First-principles data

formula & space group & system & method & remark & result \\
\hline
Ru(cyclo[CH$_{2}$CHCHCHCHCH])* → Ru* + cyclo[CH$_{2}$CHCHCHCHCH]* on Ru(10$\bar{1}$5) with 11.8 O/nm² preadsorbed & - & lateral cell area: 1.35 nm² & optB88-vdW//rev-vdW-DF2 & this method puts whole depositions too far uphill; the layer rearranges into a higher form than its reference, and a lower one may exist; an adsorbed state may be short-lived; the search may have missed a lower arrangement of the layer & reaction energy for separately adsorbed reactants and products 0.06 eV \\
alpha-Al2O3 & R-3c & C migration by the interstitial mechanism, path: the lowest for long-range travel, charge +4 & HSE & depends on the cell's size; a rival form or path lies close; not checked against measurements & minimum eigenvalue of ΔP$_{ij}$ = P$_{ij}$(saddle) − ⟨P$_{ij}$(ground state)⟩, averaged over orientations, P being the elastic dipole tensor (positive for expansion) -7.8 eV; second-largest eigenvalue of the migration dipole tensor P$_{sad}$ − ⟨P$_{gs}$⟩, ground state averaged over its orientations, positive sign for dilation 6.0 eV; largest principal value of the saddle-point elastic dipole tensor relative to the orientationally averaged ground-state dipole tensor (positive for lattice expansion) 22.6 eV \\
galena (PbS) & - & interstitial K (K$_\text{i}$), each chemical potential set to the energy per atom of the pure element & rev-vdW-DF2 with HSE06 band edges & a lower state may be missing; not checked against measurements & ΔH$_{f}$ (E$_{F}$ = E$_{VBM}$ + E$_{g}$/2) 1.04 eV; favoured charge state with the Fermi energy at the middle of the band gap 1 e \\
lone Co adatom on the Ga-alloyed Cu(100) surface, with Ga in 25% of top-layer sites & - & - & GGA-PBEsol & not checked against measurements; the added element's arrangement is assumed & minimum activation energy for surface diffusion by hopping 0.822 eV; E$_{a}$ for exchange with a surface atom 0.462 eV \\
ZrO$_{2}$ (polar orthorhombic Pca2₁) doped with Nd on 6.25% of the cation sublattice and charge-balanced by vacancies on 1.56% of O sites & - & (001)-oriented film at 0% epitaxial strain, biaxial, one Zr$_{30}$Nd$_{2}$O$_{63}$ special quasirandom structure, uniform switching through the t-phase & r2SCAN+rVV10 & this method missed its lab check; real films switch at far lower fields & intrinsic coercive field from the maximum slope of the switching path, forward 6.9 MV/cm; E$_{c}$ (intrinsic, max. path slope, backward) 3.4 MV/cm \\
amorphous InGaZnO$_{4}$ (a-InGaZnO$_{4}$) & - & Zn atom (neighbours O at 1.92, 1.98 and 2.14 Å; H at 1.64 Å; nearest metal Zn at 2.72 Å; 1.64 Å from the defect) at an O vacancy with one H 4.2 Å away (charge -1; as H on metal; the missing O was bonded to 2 In, 1 Ga and 1 Zn; the metals nearest to the vacant site are In at 1.6 Å, In at 2.0 Å, Zn at 2.2 Å, Ga at 3.3 Å and Ga at 3.4 Å) & HSE06 ΔSCF on r2SCAN geometries & not checked against measurements; a learned potential made the glass; metals trap two of the electrons, and in HSE06 such forms are almost never as stable as charge +1; without the cell's charged background, about 0.2 eV higher per unit of positive charge & core-electron binding energy shift ΔCEBE of Zn 2p from the Zn mean in the defect-free film 0.09 eV \\
amorphous phase of In-Ga-Zn-O with 2:1:3 cation stoichiometry & - & Ga atom (with a share of the trapped electrons; neighbours O at 1.85, 1.95 and 1.98 Å; nearest metal In at 2.66 Å; 2.41 Å from the defect) at interstitial H (charge -1; as a hydroxyl; nearest metals Zn at 2.4 Å, Ga at 2.4 Å, In at 2.6 Å, In at 2.8 Å and Zn at 3.0 Å) & LAK on r2SCAN geometries & such values missed their lab check; a learned potential made the glass; metals trap two of the electrons, and in HSE06 such forms are almost never as stable as charge +1 & nuclear quadrupole coupling constant C_Q of ⁷¹Ga 26.5 MHz; EFG asymmetry parameter η 0.77 \\
zinc-blende CdTe & F-43m & Ge on Te's site & DD-RSH-CAM & a further charge may be stable & minimum stable charge q$_{min}$ -2 e \\
pristine cobalt (0001) substrate & - & C atom (bonded to H and 2 C, and to 3 Co of the surface; one of 2 alike) of intact adsorbed Mo(C6H6)2, surface coverage 1.19 nm⁻² & r2SCAN on r2SCAN+rVV10 geometries & partly dissociated, with a bond stretched by over 18% & Bader effective charge of carbon in the ground state -0.28 e; Bader charge on core-ionised C, counting the hole's positive charge -1.23 e; gain in QTAIM electron population of the adsorbate due to the core hole (exaggerates the charge transfer) 0.91 \\
fluorinated monoclinic HfO2(-111), with 18.3 F per nm² & - & reaction Hf* + 4 F* + 2 Hhfac(g) → Hf vacancy + HfF2(hfac)2(g) + 2 HF(g) at a top Hf atom (originally bonded to 6 F; already out on the surface, 6.3 Å from its lattice site), in a rebuilt form of the surface, 1.31 nm² cell & HSE06-D3(BJ)//r2SCAN+rVV10 & r2SCAN+rVV10 missed its lab check on which materials etch; the surface has many rebuilt forms, and lower ones may exist; the surface is metastable, as it has a lower form & overall reaction energy per atom removed 2.02 eV \\
the aqueous oxidation of the In-N bond of In(OH)2(H2O)-NH2 (a cluster model of InN) by H2O2 & - & 3 further explicit waters, etchant at 1 mol/L, multistep oxidation & LC-ωPBE-D3(BJ)/SMD//B3LYP-D4 & this method missed its lab check; includes the metal's uptake of water; the metal may hold too few waters & Gibbs free energy difference ΔG at 25 °C of transition state 1 (In-O formation accompanied by H transfer) with respect to the sum of the isolated reactants 26.1 kJ mol⁻¹ \\
H$_{2}$O* → OH* + H* on Mo(321) precovered with 3.0 (CH$_{3}$)$_{3}$CN/nm² & - & lateral cell area: 1.67 nm² & RPBE//rev-vdW-DF2 & the layer has a lower arrangement that the search missed; counts from the reactant's rearranged layer; the top may be too high, as its layer is in a higher form than the reactant's; the search may have missed a lower arrangement of the layer & reverse barrier height, E$_{b}$,rev, from products at infinite separation on the surface 2.42 eV \\
rhombohedral Bi2Se3 & R-3m & interstitial Mo & r2SCAN+rVV10 with HSE06 band edges & a lower state may be missing; a further charge may be stable; this method missed its lab check & most positive stable charge 3 e; minimum stable charge q$_{min}$ 2 e \\
Ga/Gd co-substituted wurtzite AlN with cation-site fractions of 4.17% Ga and 4.17% Gd & - & cell and ions relaxed to zero stress, one Al$_{44}$Ga$_{2}$Gd$_{2}$N$_{48}$ SQS cell, single ferroelectric domain & LDA & not checked against measurements & elastic constant C$_{11}$ 366 GPa; elastic constant C$_{12}$ 143 GPa; elastic constant C$_{13}$ 117 GPa; elastic constant C$_{33}$ 348 GPa; elastic constant C$_{44}$ 105 GPa \\
OH on Rh(111) in the presence of preadsorbed Cp (1.9 × 10¹⁴ cm⁻²) & - & lateral cell area: 1.57 nm² & RPBE//rev-vdW-DF2 & the same calculation in rev-vdW-DF2 missed its lab check on clean surfaces & formation energy relative to H$_{2}$O(g) and H$_{2}$(g) 0.51 eV \\
amorphous In-Zn oxide (In:Zn = 1:2) & - & Zn atom (bonded to 4 O and 1 H; to 4 O without the defect; 1.87 Å from the defect) at an O vacancy with one H 2.4 Å away (charge -1; as H on metal; the missing O was bonded to 2 In and 2 Zn; the metals nearest to the vacant site are In at 1.8 Å, Zn at 2.2 Å, In at 2.4 Å, Zn at 2.4 Å and Zn at 3.5 Å) & r²SCAN & not checked against measurements; a learned potential made the glass; it may ionize in a larger cell; metals trap two of the electrons, and in HSE06 such forms are almost never as stable as charge +1; without the cell's charged background, about 0.2 eV higher per unit of positive charge; with the core hole its sign may differ & Zn 1s XPS binding energy shift (initial-state approximation) referenced to the mean of all Zn sites in the defect-free film 0.21 eV; initial-state chemical shift of the Zn 1s XPS binding energy from the same atom's defect-free value -0.16 eV \\